Simulation summary

When an inhibitor layer of butylphosphonic acid (bound by BuPO3H2 → PC4H10O3* + ½ H2) on clean (0001) surface of ruthenium (1.57 nm² slab cell, inhibitor loading 0.6 molecules/nm²) is calculated with r2SCAN+rVV10, the mean length of the O-Ru bonds to the surface is 2.10 Å, the mean Bader charge of a molecule's largest adsorbed fragment is -0.60 e and the change in the cell's dipole moment from the uninhibited surface (positive if its positive end points outward) is 0.69 e Å.